{"formula": "BeHgC2N4", "sg": "C222", "xc": "DFT (LDA)", "computed E_gap [eV]": 1.42}
{"formula": "intermetallic CeIrSn3", "sg": "I4mm", "case": "on the lattice of CeIrGe3", "xc": "DFT-HSE06", "computed E_gap [eV]": 0.00}
{"formula": "Ta2Co", "sg": "I4/mcm", "case": "+3% uniaxial strain along [110], other dimensions held", "xc": "PBEsol+DMFT", "computed E_gap [eV]": 0.00, "expt.": "unstrained Ta2Co (C16, I4/mcm): band gap 0 eV (a metal, no gap)"}
{"formula": "Be2Mg3SSe4", "sg": "I-4m2", "xc": "evGW@r2SCAN", "computed E_gap [eV]": 4.67}
{"formula": "vanadium cobalt iridium silicide (V2CoIrSi2)", "sg": "P-4m2", "case": "-2% uniaxial strain along [110]", "xc": "DFT-HSE06", "computed E_gap [eV]": 1.07}
{"formula": "Sc4GeTe3", "sg": "Pm-3m", "xc": "HSEsol", "computed E_gap [eV]": 0.00}
{"formula": "Sr2GeO2Te2", "sg": "C2/m", "xc": "HSE12", "computed E_gap [eV]": 1.47}
{"formula": "Co3Rh3Pt2", "sg": "Pmm2", "case": "on the lattice of Fe3Co3Pt2", "xc": "DFT-r2SCAN", "computed E_gap [eV]": 0.00}